the gas-phase protolysis MoO(OH)Cl3 + H2O → MoO(OH)2Cl2 + HCl by ωB97M-V//ωB97X-D3(BJ) (remark: this method missed its lab check on activation energies) => enthalpy of activation at 298 K (singlet pathway, from separated reactants) -2.6 kJ mol⁻¹
the gas-phase abstraction IrH(PF3)4 + NH2 → Ir(PF3)4 + NH3 by PBE0-D3(BJ)//ωB97X-D3(BJ) (remark: the same calculation in ωB97M-V missed its lab check on activation energies; strong spin-orbit coupling is left out) => enthalpy of activation at 298 K (doublet pathway, from separated reactants) -14.0 kJ mol⁻¹
gas-phase abstraction MoH2Cp2 + F → MoHCp2 + HF by ωB97M-V//ωB97X-D3(BJ) (remark: this method missed its lab check on activation energies) => enthalpy of activation at 298 K (doublet pathway, from separated reactants) -193.4 kJ mol⁻¹
the gas-phase protolysis Al(N(CH3)2)3 + CH3SH → Al(N(CH3)2)2(CH3S) + HN(CH3)2 by PBE0-D3(BJ)//ωB97X-D3(BJ) (remark: the same calculation in ωB97M-V missed its lab check on activation energies; the saddle lies below the separated products) => enthalpy of activation at 298 K (singlet pathway, from separated reactants) -32.1 kJ mol⁻¹
gas-phase formation of BBr2NHN(CH3)2 and HBr from BBr3 and (CH3)2NNH2 by protonolysis by ωB97M-V//ωB97X-D3(BJ) (remark: this method missed its lab check on activation energies) => enthalpy of activation at 298 K (singlet pathway, from separated reactants) -10.9 kJ mol⁻¹
the gas-phase insertion TaH3Cp2 + SiH2 → TaH2(SiH3)Cp2 by r2SCAN-D4//ωB97X-D3(BJ) (remark: the same calculation in ωB97M-V missed its lab check on activation energies) => enthalpy of activation at 298 K (singlet pathway, from separated reactants) -129.3 kJ mol⁻¹
homogeneous gas reaction in which SiBr4 and SiH(CH3)3 swap ligands to yield SiHBr3 and SiBr(CH3)3 by r2SCAN-D4//ωB97X-D3(BJ) (remark: not checked against measurements) => enthalpy of activation at 298 K (singlet pathway, from separated reactants) 152.1 kJ mol⁻¹
gas-phase reaction MoH2Cp2 + SiF(OSiH3)3 → MoH2CpF + Si(OSiH3)3(cyclo[CHCHCHCHCH]), second reactant: a molecular model of a fluoride; surface modeled: silica by PBE0-D3(BJ)//ωB97X-D3(BJ) (remark: not checked against measurements; the saddle lies below the separated products) => enthalpy of activation at 298 K (singlet pathway, from separated reactants) 190.8 kJ mol⁻¹
the gas-phase protolysis Ni(CH2CHCH2)2 + PH3 → Ni(CH2CHCH2)(PH2) + CH3CHCH2 by r2SCAN-D4//ωB97X-D3(BJ) (remark: the same calculation in ωB97M-V missed its lab check on activation energies; the saddle lies below the separated products) => enthalpy of activation at 298 K (singlet pathway, from separated reactants) 59.2 kJ mol⁻¹
IrCl3 + Si2H6 → Ir(SiH3)2Cl3 (gas phase, oxidative addition) by r2SCAN-D4//ωB97X-D3(BJ) (remark: the same calculation in ωB97M-V missed its lab check on activation energies; strong spin-orbit coupling is left out) => Δ‡H at 298 K (triplet PES, referenced to separated reactants) -135.9 kJ mol⁻¹
the gas-phase reaction HfI4 + Si(OH)(CH3)(OSiH3)2 → Hf(OSi(CH3)(OSiH3)2)I3 + HI, second reactant: a molecular model of a silanol beside a methyl; surface modeled: a low-k organosilicate by ωB97M-V//ωB97X-D3(BJ) (remark: not checked against measurements; another of the model's groups binds in the highest saddle, which may lie too low) => enthalpy of activation at 298 K (singlet pathway, from separated reactants) -26.8 kJ mol⁻¹
the gas-phase protolysis BF(CH3)2 + HF → BF2CH3 + CH4 by PBE0-D3(BJ)//ωB97X-D3(BJ) (remark: the same calculation in ωB97M-V missed its lab check on activation energies) => enthalpy of activation at 298 K (singlet pathway, from separated reactants) 78.7 kJ mol⁻¹
vapor-phase conversion of Pt(CH3)2(CO)2 and N2O to PtO(CH3)2(CO)2 and N2 via oxygen transfer by ωB97M-V//ωB97X-D3(BJ) (remark: this method missed its lab check on activation energies; a far lower saddle may exist) => enthalpy of activation at 298 K (singlet pathway, from separated reactants) 214.1 kJ mol⁻¹
gas-phase reaction NiCl2 + H2 → NiHCl + HCl by CCSD(T)//ωB97M-V (remark: not checked against measurements; the saddle lies below the separated products; the program warned about an electronic state; a large T1 diagnostic; oxidative addition wasn't searched) => one-step enthalpic barrier at 298 K, measured from the isolated reactants 119.0 kJ mol⁻¹
gas-phase abstraction Ni(Me-amd)2 + H → Ni(CH3NC(CH3)NCH2)(Me-amd) + H2, Me-amd: N,N'-dimethylacetamidinate by ωB97M-V//ωB97X-D3(BJ) (remark: this method missed its lab check on activation energies; spin-contaminated) => enthalpy of activation at 298 K (doublet pathway, from separated reactants) -2.4 kJ mol⁻¹
the gas-phase oxidative addition RhCl(PF3) + PH3 → RhH(PH2)Cl(PF3) by CCSD(T)//ωB97X-D3(BJ) (remark: the same calculation in ωB97M-V missed its lab check on activation energies; its basis overbinds saddles with such heavy atoms, so the barrier is probably too low) => Δ‡H at 298 K (triplet PES, referenced to separated reactants) -38.4 kJ mol⁻¹
gas-phase formation of TiBrI3 and HI from TiI4 and HBr by protonolysis by ωB97M-V//ωB97X-D3(BJ) (remark: this method missed its lab check on activation energies) => enthalpy of activation at 298 K (singlet pathway, from separated reactants) 58.4 kJ mol⁻¹
Rh(Me-amd)(CO)2 + N2H4 → Rh(Me-amd)(NH2)2(CO)2 oxidative addition in the gas phase, Me-amd: N,N'-dimethylacetamidinate by ωB97M-V//ωB97X-D3(BJ) (remark: this method missed its lab check on activation energies; spin-contaminated) => enthalpy of activation at 298 K (singlet pathway, from separated reactants) 209.5 kJ mol⁻¹
gas-phase ligand exchange via proton transfer Ti(CH3)Cl3 + CH3CH(CH3)OH → Ti(CH3CH(CH3)O)Cl3 + CH4 by ωB97M-V//ωB97X-D3(BJ) (remark: this method missed its lab check on activation energies) => enthalpy of activation at 298 K (singlet pathway, from separated reactants) 34.5 kJ mol⁻¹
gas-phase formation of GeCl(OH)3 and HCl from GeCl2(OH)2 and H2O by protonolysis by ωB97M-V//ωB97X-D3(BJ) (remark: this method missed its lab check on activation energies; part of the path wasn't followed, so the barrier may be higher) => enthalpy of activation at 298 K (singlet pathway, from separated reactants) 44.8 kJ mol⁻¹
gas-phase formation of Ta(HCOO)(CH3)2Cl2 and CH4 from Ta(CH3)3Cl2 and HCOOH by protonolysis by PBE0-D3(BJ)//ωB97X-D3(BJ) (remark: the same calculation in ωB97M-V missed its lab check on activation energies) => enthalpy of activation at 298 K (singlet pathway, from separated reactants) 3.5 kJ mol⁻¹
the gas-phase ligand exchange MoH2Cp2 + SiCl4 → MoHCp2Cl + SiHCl3 by PW6B95-D3(BJ)//ωB97X-D3(BJ) (remark: not checked against measurements) => enthalpy of activation at 298 K (singlet pathway, from separated reactants) 121.4 kJ mol⁻¹
the gas-phase oxidative addition Rh(CH2CHCH2)(CO)2 + N2H4 → Rh(CH2CHCH2)(NH2)2(CO)2 by r2SCAN-D4//ωB97X-D3(BJ) (remark: the same calculation in ωB97M-V missed its lab check on activation energies; spin-contaminated) => enthalpy of activation at 298 K (singlet pathway, from separated reactants) 146.3 kJ mol⁻¹
gas-phase formation of Nb(CH3S)F4 and HF from NbF5 and CH3SH by protonolysis by CCSD(T)//ωB97X-D3(BJ) (remark: the same calculation in ωB97M-V missed its lab check on activation energies; the saddle lies below the separated products; its basis overbinds saddles with such heavy atoms, so the barrier is probably too low) => enthalpy of activation at 298 K (singlet pathway, from separated reactants) 31.7 kJ mol⁻¹